Calculated properties

Task: estimate the OFR2 result for ZrTiAs2 [R-3m].
Answer: density of states within about 0.2 eV of the Fermi level 0.638 states/eV per atom and mean Fermi velocity 4.257 10⁵ m/s